Calculated properties

1. Ni4CuAl5 (P4/mmm), (101) surface, 8.5 Å film: HSE12 (remark: doubtful: it includes the strain energy of another functional's geometry) surface energy 2.3 J/m²
2. Cd8SSe3Te4 (P3m1): HSE06 hybrid DFT calculated widest gap near the Fermi level 1.010 eV, calculated gap between filled and empty levels 1.010 eV
3. BaLaAgS3 (Cmcm), Br_S defect (5-fold site), 1 out of 18: SevenNet-l3i5 (machine-learned potential) substitution energy -0.5 eV
4. La2NSeF (C2/m), (110) surface, 7.6 Å film: HSE06 hybrid DFT mean distance to the nearest neighbour 2.376 Å, distance between the film's outermost nuclei 6.226 Å, shortest distance between two atoms 2.045 Å
5. Rb2TeSe2 (Cmc21): PET-OMat-S (machine-learned potential) volume 37 Å³ per atom
6. BaAg2SnSe3Te (P1), Hg_Ag defect (site 1 of 2), 1 out of 8: r2SCAN meta-GGA substitution energy 0.7 eV
7. Fe8Sn(001) surface (I4/mmm), slab thickness = 7.1 Å: HISS density of states within about 0.2 eV of the Fermi level 0.143 states/eV per atom, spin polarisation near the Fermi level 46.37 %, largest spin moment on one atom 3.275 μB
8. FeIr2Pt, (100)-oriented slab, thickness ~8 Å, Mn replacing the outermost Fe atoms: DFT (PBEsol) magnetic moment 0.9 μB per atom
9. Cd4HgS3Te2 (Cm): BLYP (remark: doubtful: the gap is so narrow that the bands may be inverted) electron effective mass 0.05 electron masses
10. K2NiF6 (Fm-3m): HISS calculated widest gap near the Fermi level 5.610 eV, calculated gap between filled and empty levels 5.610 eV
11. MgPt3 (I4/mmm), Pt_Mg^0 defect, calculated in a cell of 32 atoms: MS0 density of states within about 0.4 eV of the Fermi level 0.751 states/eV per atom
12. Ti5MoRu4 (P4/mmm), (101) surface, 12.0 Å film: HSE06 hybrid DFT (remark: doubtful: it includes the strain energy of another functional's geometry) surface energy 3.0 J/m²
13. BeGeSb2(110) surface (I-42d), slab thickness = 4.1 Å: MS-B86bl ionization energy 4.9 eV
14. Ti2Mo (I4/mmm), (001) surface, 18.9 Å film: DFT (PBEsol) density of states within about 0.2 eV of the Fermi level 1.615 states/eV per atom
15. Hf4ZrSe10 (C2/m): rev-vdW-DF2 hole mass (harmonic mean over directions) 0.278 m_e
16. chalcopyrite CuInS2 (I-42d), Bi substituting for In, 1 in 8: r²SCAN+rVV10 calculated widest gap near the Fermi level 0.581 eV, calculated gap between filled and empty levels 0.581 eV; vs measured: undoped CuInS2 (I-42d): band gap 1.55 eV (bulk)
17. CsPd2F5 (C2/m), He_i^0 defect, 32-atom supercell, referenced to the pure elements: r2SCAN meta-GGA (remark: doubtful: a reported test of magnetic order or of stability may not show what is said of it) formation energy -0.4 eV
18. Sc3Pt2Ga3(10-10) surface (P-62m), slab thickness = 18.3 Å: HSE12 density of states within about 0.2 eV of the Fermi level 0.423 states/eV per atom
19. α-LaS2 (P21/c): HSE06 hybrid DFT formation energy -2.1 eV per atom; vs measured: LaS2 (phase not stated): formation enthalpy -656 kJ/mol (298 K)
20. SrGaBi (Pnma), Ga_Bi^0 defect, calculated in a cell of 24 atoms: r²SCAN+SOC density of states within about 0.4 eV of the Fermi level 0.267 states/eV per atom
21. HfZr3CN3 (P4mm): r²SCAN+SOC density of states within about 0.2 eV of the Fermi level 0.288 states/eV per atom
22. Mg5Sc4 (I4/mmm), Vac_Mg^0 defect (next to 6 Mg and 6 Sc), 27-atom cell, Sc-rich growth conditions: HSE06 hybrid DFT (remark: doubtful: it includes the strain energy of another functional's geometry) formation energy 1.4 eV
23. CdHgOSe (Pca21), (100) surface, 10.0 Å film: DFT (PBEsol) surface energy 0.3 J/m²
24. Pd2Si (P31m), Co_Pd defect (4-fold site), 1 out of 18: DFT (PBEsol) density of states within about 0.4 eV of the Fermi level 0.300 states/eV per atom
25. Sr2CrTaO6 (I4/m): r2SCAN meta-GGA (remark: not the ground state) calculated widest gap near the Fermi level 2.024 eV, calculated gap between filled and empty levels 2.024 eV
26. Sr4Al5Ga (Amm2): BLYP density of states within about 0.4 eV of the Fermi level 0.656 states/eV per atom
27. Y2ScN3(11-20) surface (P-3m1), slab thickness = 5.0 Å: r2SCAN meta-GGA ionization energy 2.9 eV
28. Pd7ZnSb2As2 (C2/m), Al_Zn defect, 1 out of 4: HSE06 hybrid DFT density of states within about 0.4 eV of the Fermi level 0.324 states/eV per atom
29. Ag3AuAl4O8 (Imm2): DFT (PBEsol) electron effective mass 0.58 electron masses
30. Co2CuAl2 (I4/mmm): DFT (PBEsol) volume 12 Å³ per atom
31. LiInI4O12 (P-1): HSE06+D3 lattice constant a 4.865 Å, lattice constant b 6.494 Å, lattice constant c 8.575 Å, density 5.055 g/cm³, mean distance to the nearest neighbour 1.833 Å, mean spacing of the layers 8.541 Å
32. Ta5Nb4Pd (P4/mmm): r²SCAN+SOC volume 18 Å³ per atom